Computed values

r2SCAN with hybrid band edges gives the Ge/La0.7Ta0.3O1.8 interface (remark: a learned potential made the glass; this method failed its lab check) a conduction band offset (La0.7Ta0.3O1.8 relative to Ge) of 2.734 eV and a valence band offset (hole barrier) of 2.319 eV.

DFT-r2SCAN predicts that Bi/InAlP2(001) has an interfacial energy σ of 0.59 J/m2.